otherwise hydrogen-terminated Si(001) 2x1 surface with rebonded SB-type steps, reaction P(SiH3)3(g) → P(SiH3)2* + SiH3* (dissociative adsorption) at two neighbouring rebonded atoms at a step's foot (bare Si and bare Si), A = 4.73 nm² per surface cell by transition-state theory on HSE06-D3(BJ)//r2SCAN+rVV10 (remark: r2SCAN+rVV10 missed its lab check on barriers) → log10 k (s⁻¹) for barrier crossing from the adsorbed state, 400 °C 12.0, log10 k (s⁻¹) for barrier crossing from the adsorbed state, 600 °C 12.1, log10 k (s⁻¹) for barrier crossing from the adsorbed state, 800 °C 12.2, log10 k (s⁻¹) for barrier crossing from the adsorbed state, 1000 °C 12.2